First-principles data

| Formula | Space group | Case | Method | Remark | Formation energy [eV] |
|---|---|---|---|---|---|
| SnGe6 | P-1 | neutral Ge on the Sn site, 28-atom simulation cell, Ge-rich chemical potentials | WC | doubtful: it includes the strain energy of another functional's geometry | 0.06 |
| Pd2InO4 | I41/a | neutral In-site vacancy, 28-atom simulation cell, with respect to the elemental phases | r²SCAN+SOC | doubtful: it includes the strain energy of another functional's geometry | 8.03 |
| LaH2Cl | - | neutral La-site vacancy in a sheet, 72-atom simulation cell, with respect to the elemental phases | r²SCAN+D3(BJ) | doubtful: the cell's symmetry or starting geometry may have kept it from a lower structure | 9.77 |
| Mg2Zn4S5Te | P3 | neutral Zn on the Mg site (4-fold site), 36-atom simulation cell, with respect to the elemental phases | N12 | doubtful: it includes the strain energy of another functional's geometry | 1.07 |
| CoPdZn6 | P4/mmm | neutral Co vacancy, 32-atom cell, from the pure elements | SevenNet-0 (machine-learned potential) | - | 0.24 |
| K3CuC4N4 | R3c | neutral interstitial Li, 24-atom simulation cell, with respect to the elemental phases | r²SCAN+rVV10 | - | 0.87 |
| Hf2TiSiO8 | Cmm2 | neutral O vacancy (site 3 of 4), 24-atom cell, from the pure elements | WC | doubtful: it includes the strain energy of another functional's geometry | 6.15 |
| TiSnTaS6 | Cm | neutral Sn interstitial, 27-atom cell, from the pure elements | PET-OMat-S (machine-learned potential) | doubtful: it includes the strain energy of another functional's geometry | 1.08 |
| Sn3Ge4Se2Te5 | Cm | neutral Ge-site vacancy (site 1 of 4), 42-atom simulation cell, with respect to the elemental phases | DFT (LDA) | doubtful: it includes the strain energy of another functional's geometry | 0.63 |
| ScIn2Hf4N7 | C2/m | neutral Hf-site vacancy (site 1 of 2), 28-atom simulation cell, with respect to the elemental phases | DFT-PBEsol | - | 2.62 |
| ZrMoSeTe3 | P3m1 | neutral Zr-site vacancy, 24-atom simulation cell, with respect to the elemental phases | TM | doubtful: it includes the strain energy of another functional's geometry | 3.97 |
| NbCoAs | Pnma | neutral Co on the Nb site, 24-atom simulation cell, with respect to the elemental phases | SevenNet-0 (machine-learned potential) | - | 1.31 |
| Hf4ZnN2S | P-6m2 | neutral S-site vacancy, 32-atom simulation cell, with respect to the elemental phases | DFT-r2SCAN | - | 3.88 |
| CsZn4P2As | P4/mmm | neutral P-site vacancy, 32-atom simulation cell, with respect to the elemental phases | DFT-PBEsol | doubtful | 1.99 |
| Sr2PdIn2Sn4 | I4/mmm | neutral In on the Sn site, 36-atom simulation cell, with respect to the elemental phases | SevenNet-l3i5 (machine-learned potential) | - | -0.21 |
| Sr3TiFe2O9 | P-3m1 | neutral O vacancy (next to 1 Fe and 1 Ti), 45-atom cell, from the pure elements | DFT-PBEsol | - | 2.07 |